DFT-PBE predicts that Hf3Sn3N8 (P-6) has a compression modulus of 117 GPa. MACE-MPA-0+D3(BJ) (machine-learned potential) gives CdSc2O4 (No. 227) a compression modulus of 144 GPa.